{"formula": "orthorhombic RuIr2ZnGa2SnGe", "sg": "No. 34", "xc": "r2SCAN", "shear modulus G [GPa]": 73, "Young's modulus [GPa]": 189}
{"formula": "trigonal RbK2CoV2O8", "sg": "No. 164", "case": "no spin", "xc": "r2SCAN+rVV10", "density ρ [g/cm3]": 3.86, "E_coh [eV/atom]": 5.15}
{"formula": "tetragonal CdGa2SiAs4", "sg": "No. 121", "xc": "r2SCAN+rVV10", "shear modulus G [GPa]": 41, "Young's modulus [GPa]": 103}
{"formula": "rhombohedral WSi12P6", "sg": "No. 148", "xc": "r2SCAN", "magnetization M [μB per atom]": 0.02}